Relaxed structures from a DFT study of these cases:
- the reaction Sn(C2H5)2* + F* + C2H6(g) → Sn(C2H5)3* + HF(g) at a top Sn atom (originally bonded to 5 O and 1 F) on fluorinated rutile SnO2(110), with 9.3 F per nm²
- the reaction Sn(C2H5)3* + F* → Sn vacancy + SnF(C2H5)3(g) at a top Sn atom (originally bonded to 5 O and 1 F) on fluorinated rutile SnO2(110), with 9.3 F per nm²
- the reaction Sn* + 4 F* → Sn vacancy + SnF4(g) at a top Sn atom (originally bonded to 5 O and 1 F) on fluorinated rutile SnO2(110), with 9.3 F per nm²
- the reaction Sn* + 4 F* + 3 C2H6(g) → Sn vacancy + SnF(C2H5)3(g) + 3 HF(g) at a top Sn atom (originally bonded to 5 O and 1 F) on fluorinated rutile SnO2(110), with 9.3 F per nm²
- the reaction Sn(C2H5)2* + F* + Zn(C2H5)2(g) → Sn(C2H5)3* + ZnF(C2H5)(g) at a top Sn atom (originally bonded to 5 O and 1 F) on fluorinated rutile SnO2(110), with 9.3 F per nm²
- the reaction Sn* + 4 F* + 3 Zn(C2H5)2(g) → Sn vacancy + SnF(C2H5)3(g) + 3 ZnF(C2H5)(g) at a top Sn atom (originally bonded to 5 O and 1 F) on fluorinated rutile SnO2(110), with 9.3 F per nm²
- a top Sn atom (originally bonded to 5 O and 1 F) carrying 2 C2H5 (the surface has 2 F fewer) on fluorinated rutile SnO2(110), with 9.3 F per nm²
- a top Sn atom (originally bonded to 5 O and 1 F) carrying 3 C2H5 (the surface has 3 F fewer) on fluorinated rutile SnO2(110), with 9.3 F per nm²

They can include metastable forms and reference structures, such as a clean host or a free molecule. Learned potentials proposed many of the starting structures, and made any amorphous part.

A slab (C6F21H15O84Sn48), relaxed in r2SCAN+rVV10 with the first 78 atoms held:
174
Lattice="11.7086 0 0 4.0184 10.9974 0 0 0 35" pbc="T T F"
F 2.622 1.834 6.001
F 5.241 3.667 6.001
F 7.865 5.499 6.001
F 10.487 7.33 6.001
F 13.108 9.16 6
F 4.019 10.996 6
F 7.162 0.92 6.77
F 9.783 2.751 6.77
F 12.404 4.586 6.769
F 3.317 6.419 6.77
F 5.939 8.251 6.77
F 8.559 10.085 6.769
Sn 11.705 0.003 7.896
Sn 2.618 1.837 7.897
Sn 5.239 3.67 7.898
Sn 7.86 5.502 7.898
Sn 10.481 7.336 7.897
Sn 13.102 9.168 7.897
O 9.626 0.187 8.003
O 4.697 1.655 8.011
O 12.247 2.02 8.004
O 7.318 3.487 8.01
O 3.159 3.853 8.006
O 9.939 5.321 8.011
O 5.781 5.686 8.006
O 12.56 7.154 8.012
O 8.402 7.519 8.005
O 3.473 8.987 8.01
O 11.023 9.352 8.005
O 6.094 10.82 8.011
Sn 5.851 0.004 8.1
Sn 8.472 1.837 8.101
Sn 11.093 3.67 8.098
Sn 13.714 5.503 8.1
Sn 4.627 7.336 8.1
Sn 7.248 9.169 8.099
O 7.161 0.921 9.353
O 9.782 2.755 9.352
O 12.402 4.587 9.352
O 3.316 6.42 9.352
O 5.937 8.254 9.352
O 8.558 10.087 9.352
O 11.704 0.006 9.982
O 2.617 1.838 9.983
O 5.239 3.671 9.983
O 7.86 5.503 9.983
O 10.481 7.336 9.983
O 13.102 9.17 9.983
Sn 1.308 0.92 11.277
Sn 3.929 2.753 11.277
Sn 6.55 4.586 11.278
Sn 9.171 6.419 11.278
Sn 11.792 8.252 11.277
Sn 14.413 10.085 11.277
O 9.217 0.772 11.363
Sn 7.162 0.921 11.416
O 5.106 1.071 11.364
O 11.839 2.604 11.364
Sn 9.783 2.753 11.415
O 7.727 2.903 11.363
O 2.751 4.437 11.364
Sn 12.404 4.586 11.414
O 10.348 4.736 11.364
O 5.373 6.27 11.362
Sn 3.317 6.42 11.415
O 12.969 6.569 11.362
O 7.994 8.103 11.363
Sn 5.938 8.252 11.415
O 3.882 8.402 11.363
O 10.614 9.936 11.362
Sn 8.559 10.085 11.415
O 6.503 10.235 11.362
O 11.706 0.004 12.594
O 2.618 1.837 12.595
O 5.239 3.671 12.595
O 7.86 5.504 12.595
O 10.482 7.336 12.595
O 13.102 9.169 12.594
O 7.151 0.909 13.403
O 9.762 2.747 13.447
O 5.944 8.255 13.439
O 12.405 4.593 13.461
O 3.295 6.412 13.457
O 8.596 10.11 13.462
Sn 0.004 0.001 14.641
Sn 2.616 1.848 14.629
Sn 7.847 5.512 14.637
Sn 10.486 7.325 14.642
O 9.676 0.147 14.684
O 4.657 1.697 14.699
Sn 8.425 1.806 14.748
O 12.267 1.987 14.685
O 7.286 3.546 14.7
Sn 5.241 3.659 14.661
Sn 11.08 3.662 14.736
O 3.181 3.837 14.712
O 9.903 5.346 14.696
O 5.786 5.654 14.698
O 12.546 7.185 14.721
Sn 4.615 7.329 14.723
O 8.426 7.49 14.688
O 3.46 9.012 14.696
Sn 7.279 9.192 14.715
Sn 13.102 9.181 14.656
O 11.051 9.292 14.71
O 6.079 10.855 14.691
Sn 5.9 0.032 14.824
Sn 13.705 5.503 14.801
O 7.185 0.938 16.019
O 9.763 2.734 16.013
O 5.963 8.235 15.992
O 12.368 4.576 16.081
O 3.333 6.438 16.091
O 8.562 10.08 16.074
O 2.592 1.878 16.691
O 7.816 5.544 16.721
O 10.468 7.277 16.718
O 13.145 9.175 16.738
O 4.058 10.994 16.728
O 5.205 3.687 16.773
Sn 1.333 0.94 17.986
F 4.98 1.116 17.993
Sn 9.66 2.664 18.012
Sn 3.835 2.805 18.005
Sn 6.573 4.555 18.016
Sn 9.166 6.38 17.979
Sn 5.959 8.264 17.982
Sn 11.773 8.277 17.971
Sn 14.407 10.15 18.008
O 11.786 2.574 18.137
O 2.715 4.47 18.096
O 10.265 4.684 18.141
O 12.921 6.61 18.073
O 3.917 8.467 18.122
Sn 8.671 10.045 18.122
O 6.533 10.213 18.053
Sn 12.338 4.586 18.161
O 5.416 6.283 18.173
Sn 3.286 6.463 18.165
O 7.987 8.055 18.193
O 10.595 9.776 18.248
O 7.791 3.096 18.422
O 9.454 0.785 18.486
O 2.643 1.766 19.322
F 5.165 3.678 19.336
F 10.48 7.188 19.325
F 13.188 9.085 19.315
F 7.818 5.657 19.369
F 4.208 10.896 19.362
F 8.451 10.392 20.028
F 12.349 4.625 20.082
F 3.365 6.489 20.084
H 5.277 8.965 20.212
H 7.03 8.614 20.554
H 11.462 2.233 20.72
H 5.387 1.659 20.915
C 6.051 8.833 20.983
Sn 2.809 1.075 21.339
H 5.731 7.956 21.552
C 4.806 1.691 21.837
C 11.604 2.122 21.796
H 1.619 3.43 21.89
H 4.406 3.838 21.851
C 6.095 10.077 21.864
H 11.292 1.111 22.067
C 1.34 2.417 22.185
H 10.92 2.821 22.284
H 5.101 10.276 22.269
H 5.221 0.916 22.486
C 4.839 3.068 22.493
H 5.868 3.369 22.711
H 6.748 9.866 22.719
H 1.475 2.344 23.271
H 4.288 3.084 23.436

A slab (C6F21H15O84Sn48), relaxed in r2SCAN+rVV10 with the first 78 atoms held:
174
Lattice="11.7086 0 0 4.0184 10.9974 0 0 0 35" pbc="T T F"
F 2.622 1.834 6.001
F 5.241 3.667 6.001
F 7.865 5.499 6.001
F 10.487 7.33 6.001
F 13.108 9.16 6
F 4.019 10.996 6
F 7.162 0.92 6.77
F 9.783 2.751 6.77
F 12.404 4.586 6.769
F 3.317 6.419 6.77
F 5.939 8.251 6.77
F 8.559 10.085 6.769
Sn 11.705 0.003 7.896
Sn 2.618 1.837 7.897
Sn 5.239 3.67 7.898
Sn 7.86 5.502 7.898
Sn 10.481 7.336 7.897
Sn 13.102 9.168 7.897
O 9.626 0.187 8.003
O 4.697 1.655 8.011
O 12.247 2.02 8.004
O 7.318 3.487 8.01
O 3.159 3.853 8.006
O 9.939 5.321 8.011
O 5.781 5.686 8.006
O 12.56 7.154 8.012
O 8.402 7.519 8.005
O 3.473 8.987 8.01
O 11.023 9.352 8.005
O 6.094 10.82 8.011
Sn 5.851 0.004 8.1
Sn 8.472 1.837 8.101
Sn 11.093 3.67 8.098
Sn 13.714 5.503 8.1
Sn 4.627 7.336 8.1
Sn 7.248 9.169 8.099
O 7.161 0.921 9.353
O 9.782 2.755 9.352
O 12.402 4.587 9.352
O 3.316 6.42 9.352
O 5.937 8.254 9.352
O 8.558 10.087 9.352
O 11.704 0.006 9.982
O 2.617 1.838 9.983
O 5.239 3.671 9.983
O 7.86 5.503 9.983
O 10.481 7.336 9.983
O 13.102 9.17 9.983
Sn 1.308 0.92 11.277
Sn 3.929 2.753 11.277
Sn 6.55 4.586 11.278
Sn 9.171 6.419 11.278
Sn 11.792 8.252 11.277
Sn 14.413 10.085 11.277
O 9.217 0.772 11.363
Sn 7.162 0.921 11.416
O 5.106 1.071 11.364
O 11.839 2.604 11.364
Sn 9.783 2.753 11.415
O 7.727 2.903 11.363
O 2.751 4.437 11.364
Sn 12.404 4.586 11.414
O 10.348 4.736 11.364
O 5.373 6.27 11.362
Sn 3.317 6.42 11.415
O 12.969 6.569 11.362
O 7.994 8.103 11.363
Sn 5.938 8.252 11.415
O 3.882 8.402 11.363
O 10.614 9.936 11.362
Sn 8.559 10.085 11.415
O 6.503 10.235 11.362
O 11.706 0.004 12.594
O 2.618 1.837 12.595
O 5.239 3.671 12.595
O 7.86 5.504 12.595
O 10.482 7.336 12.595
O 13.102 9.169 12.594
O 7.148 0.905 13.406
O 9.761 2.746 13.447
O 5.949 8.253 13.433
O 12.407 4.592 13.461
O 3.291 6.404 13.454
O 8.604 10.112 13.463
Sn 2.612 1.843 14.632
Sn 7.848 5.511 14.635
Sn 10.487 7.326 14.643
Sn 0.008 0.002 14.653
O 9.679 0.147 14.692
O 4.654 1.695 14.706
Sn 8.425 1.804 14.748
O 12.265 1.988 14.678
O 7.289 3.545 14.69
Sn 5.245 3.657 14.651
Sn 11.079 3.661 14.733
O 3.182 3.833 14.728
O 9.904 5.346 14.694
O 5.786 5.654 14.692
O 12.547 7.184 14.72
Sn 4.613 7.327 14.704
O 8.427 7.49 14.687
O 3.462 9.013 14.694
Sn 7.285 9.194 14.706
Sn 13.104 9.181 14.659
O 11.053 9.293 14.719
O 6.08 10.851 14.678
Sn 5.899 0.03 14.84
Sn 13.703 5.501 14.805
O 7.186 0.944 16.025
O 9.764 2.732 16.014
O 5.958 8.239 15.966
O 12.363 4.573 16.08
O 3.333 6.451 16.083
O 8.552 10.075 16.088
O 0.063 0.005 16.749
O 2.578 1.853 16.695
O 7.821 5.537 16.718
O 10.469 7.281 16.718
O 13.158 9.173 16.742
O 5.229 3.684 16.756
Sn 3.841 2.82 17.95
Sn 5.955 8.25 17.938
F 4.964 1.096 17.999
Sn 9.664 2.659 18.013
Sn 6.582 4.554 18.019
Sn 9.169 6.376 17.977
Sn 11.774 8.284 17.974
Sn 14.42 10.154 18.013
Sn 1.353 0.943 18.057
O 2.713 4.483 18.055
O 10.266 4.679 18.134
O 12.915 6.612 18.076
O 3.931 8.464 18.149
O 6.514 10.196 18.093
O 11.791 2.567 18.166
Sn 12.339 4.583 18.159
O 5.415 6.278 18.157
Sn 3.281 6.467 18.157
O 7.971 8.037 18.176
O 10.592 9.78 18.25
Sn 8.661 10.026 18.151
O 7.792 3.09 18.43
O 9.447 0.782 18.484
O 2.701 1.856 19.328
F 5.148 3.708 19.314
F 10.476 7.188 19.322
F 13.192 9.088 19.314
F 7.823 5.65 19.367
F 4.196 10.894 19.386
F 12.334 4.608 20.08
F 3.349 6.454 20.075
F 8.376 10.24 20.052
H 5.808 1.423 20.371
H 6.059 10.401 21.073
H 2.736 4.308 21.182
C 5.462 1.485 21.403
Sn 3.309 1.702 21.39
H 5.979 3.581 21.719
H 5.655 0.505 21.843
H 11.824 0.941 21.794
C 2.087 0.025 21.969
H 7.255 2.444 22.138
C 2.786 3.68 22.074
C 6.174 2.601 22.158
H 12.342 3.476 22.336
C 0.699 0.354 22.505
H 3.655 4.019 22.644
H 4.155 10.435 22.703
H 6.698 10.458 22.695
C 1.507 3.813 22.893
H 5.873 2.649 23.208
H 13.043 4.862 23.151
H 0.746 0.92 23.436
H 1.556 3.248 23.827
